Calculated properties

* ordered Ir$_2$PdIn$_{0.5}$Ga$_{2.5}$ [I4/mmm, no. 139]: SCAN (remark: doubtful: it includes the strain energy of another functional's geometry) enthalpy of mixing ΔH$_{mix}$ from the P4/mmm end members Ir$_2$PdGa$_3$ and Ir$_2$PdIn$_3$ 35.39 meV/atom